We ran DFT (r2SCAN) on V8Mn2Co in C2/m and found that its magnetisation is 0.039 T and its spin polarisation at Fermi level is 18 %.

When KInAs in C2/m is calculated with r2SCAN+rVV10 shifted to the HSE06 gap, the computed onset above band gap is 0.31 eV, the onset of direct absorption at 10 per μm is 1.97 eV, the direct absorption at 589 nm is 13 per μm and the efficiency of an ideal solar cell 0.5 μm thick by direct absorption is 21.7 %.

We ran r2SCAN+rVV10 on C16H12Cl3NO3 in P-1 and found that its field gradient Vzz (N) is -8.19 ×10²¹ V/m², its field gradient's asymmetry (N) is 0.14, its quadrupole coupling size (N) is 4.05 MHz and its highest NQR line (N) is 3.18 MHz.

We ran r2SCAN+rVV10 on C3H12GaP in P21/m and found that its electrons per atom (filled shells, Ga 4s) is 1.0, its band centre from the valence band top (filled shells, Ga 4s) is -4.93 eV, its electrons per atom (filled shells, Ga 4p) is 2.1, its band centre from the valence band top (filled shells, Ga 4p) is -0.48 eV, its electrons per atom (filled shells, C 2p) is 3.6 and its band centre from the valence band top (filled shells, C 2p) is -3.98 eV.

When La4BiSb2P in P2/m is calculated with r2SCAN+rVV10, the states at the Fermi level per eV per atom of its element (P 3p) is 0.035.

We ran DFT (r2SCAN) on ZrVAl6 in P4/mmm and found that its interband ε2 (0.5 eV) is 32, its interband ε2 (0.75 eV) is 27, its interband ε2 (1 eV) is 19, its interband ε2 (1.25 eV) is 20, its interband ε2 (1.5 eV) is 25 and its interband ε2 (2 eV) is 21.

When PbYInCl6 in P-31c is calculated with r2SCAN+rVV10, the energy above hull is 55 meV/atom, the cohesive energy is 3.87 eV/atom, the density is 3.59 g/cm³ and the formation energy with spin-orbit coupling is -1.832 eV/atom.

When BaRhAs in P213 is calculated with r2SCAN+rVV10, the field gradient Vzz (Ba) is -4.73 ×10²¹ V/m², the field gradient's asymmetry (Ba) is 0.00, the quadrupole coupling size (Ba) is 27.0 MHz, the highest NQR line (Ba) is 13.5 MHz, the field gradient Vzz (Rh) is 5.54 ×10²¹ V/m² and the field gradient's asymmetry (Rh) is 0.00.